Simulation summary

We ran HSE06 at r2SCAN's lattice on a cadmium-for-indium substitution next to antisite phosphorus on the indium sublattice in cubic InP in F-43m (q = -1, point group C1) and found that its mean P–P distance (defect P to 3 neighbours, 64-site cell, 1 k-point) is 2.253 Å.